Calculated properties

crystal  case  theory  remark  ΔEel for the reaction [eV]  free energy of reaction, ΔGr, at 200 °C and a partial pressure of 1 bar for each gas [eV]  free energy of reaction, ΔGr, at 300 °C and a partial pressure of 1 bar for each gas [eV]  free energy of reaction, ΔGr, at 400 °C and a partial pressure of 1 bar for each gas [eV]
reaction Cu(hfac)(cod)(g) + 3 Al(CH3)3(g) → CuAl2(s) + Al(hfac)(CH3)2(g) + cod(g) + 7/8 CH3CCH(g) + 35/8 CH4(g)  cod: 1,5-cyclooctadiene, hfac: hexafluoroacetylacetonate  RPBE//rev-vdW-DF2  this method missed its lab check, putting depositions too far uphill  -2.98  -4.33  -4.61  -4.88
reaction Zr(CH3O)(MeCp)2(CH3)(g) + 2 [AlCl3]2(g) + 5/2 H2(g) → ZrAl3(s) + Al(CH3)Cl2(g) + 2 cyclo[C(CH2)CHCHCHCH](g) + CO(g) + 10 HCl(g)  -  RPBE//rev-vdW-DF2  this method missed its lab check, putting depositions too far uphill  16.08  9.36  8.12  6.88
overall reaction Ir(CH2CHCH2)(CO)3 (g) + 9 H2O (g) → Ir (s) + 6 CO2 (g) + 23/2 H2 (g)  -  optB88-vdW//rev-vdW-DF2  this method missed its lab check, putting depositions too far uphill  1.85  -3.67  -4.40  -5.17
reaction Ni(iPr-dad)2(g) + 25 O3(g) → Ni(s) + 12 CO2(g) + 4 HCN(g) + 13 H2(g) + 25 O2(g) + H2O(g)  iPr-dad: 1,4-diisopropyl-1,4-diazabutadiene  optB88-vdW//rev-vdW-DF2  this method missed its lab check, putting depositions too far uphill  -74.28  -96.02  -100.04  -104.04
reaction TiCpCl3(g) + 7/2 SiH3N(CH3)2(g) → TiSi2(s) + 7/2 CH3NCH2(g) + 3/2 SiCl2(g) + 5/2 C2H2(g) + 7 H2(g)  -  optB88-vdW//rev-vdW-DF2  this method missed its lab check, putting depositions too far uphill  13.26  5.67  4.33  2.97
reaction Co(acac)2(g) + 6 O2(g) → Co(s) + 6 CO2(g) + 4 CO(g) + 7 H2(g)  acac: acetylacetonate  rev-vdW-DF2  this method missed its lab check, putting depositions too far uphill  -17.58  -25.33  -26.63  -27.96
reaction WOF4(g) + SiH(CH3)3(g) → W(s) + SiF4(g) + CO(g) + H2(g) + 2 CH4(g)  -  RPBE//rev-vdW-DF2  this method missed its lab check, putting depositions too far uphill  -0.82  -2.69  -3.03  -3.38
reaction Pt(MeCp)(CH3)3(g) + 9 N2H4(g) → Pt(s) + 9 HCN(g) + 8 H2(g) + 9 NH3(g)  -  optB88-vdW//rev-vdW-DF2  this method missed its lab check, putting depositions too far uphill  1.18  -12.15  -14.38  -16.64
the reaction 13/3 ScSi(s) + ScCp2Cl(g) → 1/3 ScCl3(s) + 5 ScH2(s) + 13/3 SiC(s) + 17/3 C(s)  -  r²SCAN+rVV10//rev-vdW-DF2  this method missed its lab check, putting depositions too far uphill  -6.31  -5.44  -5.07  -4.70
reaction 2 Ni(iPr-dad)2(g) + 1/2 Si2Cl6(g) → Ni2Si(s) + 4 CH3CN(g) + 6 C2H4(g) + 4 C2H2(g) + 4 HCN(g) + 13/2 H2(g) + 3 HCl(g)  iPr-dad: 1,4-diisopropyl-1,4-diazabutadiene  r²SCAN+rVV10//rev-vdW-DF2  this method missed its lab check, putting depositions too far uphill  29.92  7.93  4.03  0.13
reaction Rh(acac)3(g) + 69/4 O2(g) → Rh(s) + 15 CO2(g) + 21/2 H2O(g)  acac: acetylacetonate  r²SCAN+rVV10//rev-vdW-DF2  this method missed its lab check, putting depositions too far uphill  -69.47  -73.91  -74.88  -75.84
reaction MoH2Cp2(g) + 2 SiHCl3(g) + 3 H2(g) → MoSi2(s) + CpH(g) + 3/2 C2H4(g) + C2H2(g) + 6 HCl(g)  -  r²SCAN+rVV10//rev-vdW-DF2  this method missed its lab check, putting depositions too far uphill  5.65  3.02  2.45  1.89
the reaction Cu(hfac)(cod)(g) + 1/2 HCOOH(g) → Cu(s) + Hhfac(g) + cod(g) + 1/2 CO2(g)  Hhfac: hexafluoroacetylacetone (enol), cod: 1,5-cyclooctadiene, hfac: hexafluoroacetylacetonate  optB88-vdW//rev-vdW-DF2  this method missed its lab check, putting depositions too far uphill  0.09  -0.74  -0.91  -1.06
deposition of Ru2Si3(s) from 2 RuH2(PF3)4(g), 3 SiCl4(g) and 4 H2(g) with release of 8 PF3(g) and 12 HCl(g)  -  optB88-vdW//rev-vdW-DF2  this method missed its lab check, putting depositions too far uphill  10.87  2.12  0.42  -1.26
reaction ScCp2Cl(g) + 5/2 SiH2Cl2(g) → ScSi(s) + 3/2 SiCl4(g) + 2 CpH(g) + 3/2 H2(g)  -  r²SCAN+rVV10//rev-vdW-DF2  this method missed its lab check, putting depositions too far uphill  1.89  1.21  1.07  0.94
reaction TiBr4(g) + 3 SiH3N(CH3)2(g) → TiSi(s) + 3 HN(CH3)2(g) + 2 SiBr2(g) + 3 H2(g)  -  RPBE//rev-vdW-DF2  this method missed its lab check, putting depositions too far uphill  3.19  0.77  0.27  -0.23
the reaction 13/3 Ni2Al3(s) + Ni(dmap)2(g) → 2/3 Al2O3(s) + 29/3 NiAl(s) + 2 AlN(s) + 4 C(s) + 6 CH4(g)  dmap: 1-dimethylamino-2-propoxide  r²SCAN+rVV10//rev-vdW-DF2  this method missed its lab check, putting depositions too far uphill  -16.45  -20.30  -20.97  -21.64
reaction MoCp2Cl2(g) + 5/4 H2O(g) → Mo(s) + 7/4 CpH(g) + 5/4 CO(g) + 2 HCl(g)  -  optB88-vdW//rev-vdW-DF2  this method missed its lab check, putting depositions too far uphill  3.13  0.65  0.21  -0.22
reaction Ir(C2H4)2Cp(g) + 15/7 AlH(CH3)2(g) → IrAl(s) + 8/7 AlCp(g) + 2 C2H4(g) + 25/7 CH4(g)  -  optB88-vdW//rev-vdW-DF2  this method missed its lab check, putting depositions too far uphill  -3.94  -5.57  -5.94  -6.28
the reaction Nb(CH3O)5(g) + 2 SiH2I2(g) → NbSi2(s) + 5 HCHO(g) + 5/2 H2(g) + 4 HI(g)  -  optB88-vdW//rev-vdW-DF2  this method missed its lab check, putting depositions too far uphill  10.41  4.00  2.90  1.81
the reaction 3 HfF4(g) + 6 N2H4(g) → Hf3N4(s) + 2 N2(g) + 4 NH3(g) + 12 HF(g)  -  rev-vdW-DF2  this method missed its lab check, putting depositions too far uphill  2.53  -3.56  -4.66  -5.77
the reaction HfI4(g) + 4 SiH3Cl(g) → HfSi2(s) + 2 SiCl2(g) + 6 H2(g) + 4 I(g)  -  optB88-vdW//rev-vdW-DF2  this method missed its lab check, putting depositions too far uphill  10.38  6.54  5.79  5.04
reaction CoCp(CO)2(g) + Si2H6(g) → CoSi2(s) + CpH(g) + 2 CO(g) + 5/2 H2(g)  -  rev-vdW-DF2  this method missed its lab check, putting depositions too far uphill  -0.15  -2.28  -2.68  -3.09
the reaction 3/2 ScCp2Cl(g) → Sc(s) + 1/2 ScCl3(g) + 15/2 C2H2(g)  -  RPBE//rev-vdW-DF2  this method missed its lab check, putting depositions too far uphill  18.10  12.06  10.95  9.83